DFT results

r2SCAN predicts that an ordered alloy with As on 1 of 8 N sites in AlN (space group P63mc) (wurtzite structure, neutral Al8N7As cell of symmetry P3m1, in tension along [0001], other stresses relaxed) has a length of the most stretched Al–N bond at 0% tensile strain of 1.962 angstrom, a length of the most stretched Al–N bond at 1% tensile strain of 1.976 angstrom, a length of the most stretched Al–N bond at 2.5% tensile strain of 2.000 angstrom, a length of the most stretched Al–N bond at 5% tensile strain of 2.049 angstrom, a length of the most stretched Al–N bond at 7.5% tensile strain of 2.120 angstrom and a length of the most stretched Al–N bond at 8.8% tensile strain of 2.172 angstrom.